1. GeSbTe3 (R3m, rhombohedral): HSE06 hybrid DFT density of electronic states g(E) within roughly 0.2 eV on either side of the Fermi level 0.415 states/eV per atom
2. Rh5Zn(101) surface (P4/mmm, tetragonal), 5.2 Å film: EV93 density of electronic states g(E) within roughly 0.2 eV on either side of the Fermi level 1.627 states/eV per atom
3. Ti4TaRu(010) surface (C2/m, monoclinic), 8.9 Å film: r²SCAN+D3(BJ)+SOC density of electronic states g(E) within roughly 0.2 eV on either side of the Fermi level 1.190 states/eV per atom
4. Zr2AlC(11-20) surface (R-3m, rhombohedral), 9.9 Å film: HSEsol density of electronic states g(E) within roughly 0.2 eV on either side of the Fermi level 0.534 states/eV per atom
5. Zr4Mn(110) surface (I4/m, tetragonal), 11.0 Å film: DFT (PBEsol) density of electronic states g(E) within roughly 0.2 eV on either side of the Fermi level 1.108 states/eV per atom
6. PtTe5(100) surface (P2/m, monoclinic), 20.4 Å film: HISS density of electronic states g(E) within roughly 0.2 eV on either side of the Fermi level 0.333 states/eV per atom
7. Ca3Au2AgIn3(10-10) surface (P-62m, hexagonal), 20.5 Å film: WC (remark: doubtful) density of electronic states g(E) within roughly 0.2 eV on either side of the Fermi level 0.463 states/eV per atom
8. CuO(100) surface (I4/m, tetragonal), 10.3 Å film: HSE06 hybrid DFT density of electronic states g(E) within roughly 0.2 eV on either side of the Fermi level 0.431 states/eV per atom
9. Sc3Ru2Ir, (10-10) film, about 8 Å thick ({211} on the underlying cubic axes), with Rh for the outermost Ir: DFT (PBEsol) density of electronic states g(E) within roughly 0.2 eV on either side of the Fermi level 0.665 states/eV per atom
10. TiNi2Cu(110) surface (P4/mmm, tetragonal), 6.4 Å film: HSE12 density of electronic states g(E) within roughly 0.2 eV on either side of the Fermi level 0.327 states/eV per atom
11. Ti3Ru (Immm, orthorhombic): rMS-RPBEl density of electronic states g(E) within roughly 0.2 eV on either side of the Fermi level 1.051 states/eV per atom, Fermi velocity averaged over the Fermi surface 2.668 10⁵ m/s
12. Au3In (Pmmn), (001) surface, 10.3 Å film: r2SCAN meta-GGA density of electronic states g(E) within roughly 0.2 eV on either side of the Fermi level 0.320 states/eV per atom
13. ScPtPdIn(110) surface (F-43m, cubic), 9.2 Å film: BLYP (remark: doubtful) density of electronic states g(E) within roughly 0.2 eV on either side of the Fermi level 0.515 states/eV per atom
14. YAg2In, thin (110)-oriented layer, about 10 Å thick, with Cu for the outermost Ag: DFT (PBEsol) density of electronic states g(E) within roughly 0.2 eV on either side of the Fermi level 0.544 states/eV per atom
15. rock-salt CeO(001) surface, 12.3 Å film: DFT-LDA density of electronic states g(E) within roughly 0.2 eV on either side of the Fermi level 2.725 states/eV per atom
16. Nb6Mo5Ge(001) surface (Immm, orthorhombic), 6.8 Å film: DFT (PBEsol) density of electronic states g(E) within roughly 0.2 eV on either side of the Fermi level 1.192 states/eV per atom
17. CaYAuAg (F-43m, cubic): vdW-DF-C09 density of electronic states g(E) within roughly 0.2 eV on either side of the Fermi level 0.692 states/eV per atom, Fermi velocity averaged over the Fermi surface 5.639 10⁵ m/s
18. La4YAu5(110) surface (P4/mmm, tetragonal), 5.2 Å film: HSE06 hybrid DFT density of electronic states g(E) within roughly 0.2 eV on either side of the Fermi level 0.891 states/eV per atom
19. Sr4Ca3Au2 (C2/m, monoclinic): DFT (PBEsol) density of electronic states g(E) within roughly 0.2 eV on either side of the Fermi level 0.957 states/eV per atom, shear modulus (VRH average) 7.78 GPa, polycrystalline Young's modulus (Hill) 20.82 GPa, ν_H 0.338, longitudinal wave velocity of the polycrystalline aggregate 2.744 km/s, shear sound speed (polycrystalline) 1.359 km/s
20. IrPtGe2(010) surface (P21/m, monoclinic), 3.7 Å film: HSE06 hybrid DFT density of electronic states g(E) within roughly 0.2 eV on either side of the Fermi level 0.446 states/eV per atom
21. CaLa2Ir(11-20) surface (R-3m, rhombohedral), 6.2 Å film: r2SCAN meta-GGA density of electronic states g(E) within roughly 0.2 eV on either side of the Fermi level 1.109 states/eV per atom
22. Co5CuGa4 (P4/mmm, tetragonal): BEEF-vdW density of electronic states g(E) within roughly 0.2 eV on either side of the Fermi level 0.715 states/eV per atom, spin polarization near the Fermi level -47.26 %, largest on-site spin moment 0.660 μB
23. ScCo2BSi (I4mm), (100) surface, 5.4 Å film: DFT (PBEsol) density of electronic states g(E) within roughly 0.2 eV on either side of the Fermi level 0.719 states/eV per atom
24. SrAu6Ge(11-20) surface (R-3m, rhombohedral), 6.9 Å film: HSE06 hybrid DFT density of electronic states g(E) within roughly 0.2 eV on either side of the Fermi level 0.146 states/eV per atom